Compound  Space group  Method  Result  measured
Sr2CO4  No. 62  r²SCAN  density 4.96 g/cm³; energy above competing phases 60 meV/atom; cohesive energy 5.77 eV/atom  -
LiFe2F6  No. 149  r²SCAN+U  density 3.74 g/cm³; energy above competing phases 63 meV/atom  -
KNaO  No. 63  r²SCAN+rVV10  density 2.38 g/cm³; energy above competing phases 202 meV/atom; cohesive energy 2.74 eV/atom  -
YAuIn  No. 189  r²SCAN  density 9.74 g/cm³; cohesive energy 4.18 eV/atom; states at Fermi level 0.34 per eV per atom  -
Li2BO2F  Pmc21  r²SCAN  density 2.21 g/cm³; energy above competing phases 30 meV/atom; cohesive energy 5.39 eV/atom  -
GdWO4Cl  C2/m  r²SCAN  density 5.83 g/cm³; energy above competing phases -17 meV/atom; cohesive energy 6.33 eV/atom  -
WCoSi  No. 62  r²SCAN  density 12.14 g/cm³; cohesive energy 6.09 eV/atom; states at Fermi level 0.47 per eV per atom  -
HfBeGa  No. 194  r²SCAN  density 9.64 g/cm³; energy above competing phases -10 meV/atom; cohesive energy 4.81 eV/atom; states at Fermi level 0.28 per eV per atom  -
CsSnIO6  No. 74  r²SCAN  density 5.67 g/cm³; energy above competing phases 63 meV/atom; cohesive energy 3.60 eV/atom  -
Rb2NaTlF6  No. 225  r²SCAN+rVV10  density 5.11 g/cm³; energy above competing phases -24 meV/atom; cohesive energy 3.74 eV/atom  -
MnPO4  No. 15  r²SCAN+U+rVV10  density 3.84 g/cm³  MnPO4 (purpurite, Pnma): density = 3.4 g/cm³
Ca2NI  No. 166  PBE  density 3.97 g/cm³; energy above competing phases -63 meV/atom; cohesive energy 3.77 eV/atom  -
V3Co3Ni2Pt4  No. 119  r²SCAN  density 13.22 g/cm³; cohesive energy 5.36 eV/atom; states at Fermi level 0.702 per eV per atom  -
BiRe2O6  No. 15  r²SCAN  density 10.26 g/cm³; energy above competing phases -12 meV/atom; cohesive energy 5.44 eV/atom; states at Fermi level 0.25 per eV per atom  -
SbB3O6  No. 5  r²SCAN+D4  density 3.88 g/cm³; energy above competing phases 136 meV/atom  -
C4H8N2S2  No. 15  r²SCAN+D4  density 1.63 g/cm³; energy above competing phases 287 meV/atom  -